Within r²SCAN+rVV10, hexagonal InS (space group #194) is found to have a magnetization M of 0.00 Bohr magnetons per atom.
MAX-phase Ti2GaN was studied in r2SCAN, where its magnetization M equals 0.00 Bohr magnetons per atom.
Within r2SCAN, rhombohedral Mg2Ni3Zn (space group #166) is found to have a magnetization M of 0.00 Bohr magnetons per atom.
Within r2SCAN, hexagonal Sr2Au6Ge3 (space group #189) is found to have a magnetization M of 0.00 Bohr magnetons per atom.
Within r²SCAN+rVV10, triclinic KSbSe2 (space group #2) is found to have a magnetization M of 0.00 Bohr magnetons per atom.
tetragonal Cu2MgGeSe4 (space group #121) was studied in r2SCAN, where its magnetization M equals 0.00 Bohr magnetons per atom.
Within HSE06, double perovskite LiLa2TaO6 is found to have a magnetization M of 0.00 Bohr magnetons per atom.
Within r²SCAN+rVV10, monoclinic CaGa6Te10 (space group #5) is found to have a magnetization M of 0.00 Bohr magnetons per atom.
Within r2SCAN, tetragonal Hf4ZrC4 (space group #87) is found to have a magnetization M of 0.00 Bohr magnetons per atom.
Within r2SCAN, rhombohedral AlCrO3 (space group #148) is found to have a magnetization M of 0.00 Bohr magnetons per atom.
cubic Mg3MnTe4 (space group #215) was studied in r2SCAN, where its magnetization M equals 0.00 Bohr magnetons per atom.
Within r2SCAN, CaGd4O7 (space group C2/m) (remark: the magnetic order is undecided) is found to have a magnetization M of 0.58 Bohr magnetons per atom.
Within r²SCAN+rVV10, tetragonal MnFeAl4 (space group #123) is found to have a magnetization M of 0.00 Bohr magnetons per atom.
La7Rh5 (space group Cm) was studied in r2SCAN, where its magnetization M equals 0.00 Bohr magnetons per atom.
Within optB86b-vdW, SnH4 (space group C2/c) is found to have a magnetization M of 0.00 Bohr magnetons per atom.
Within r2SCAN, Co5Ru2Si (space group Pbam) is found to have a magnetization M of 1.37 Bohr magnetons per atom.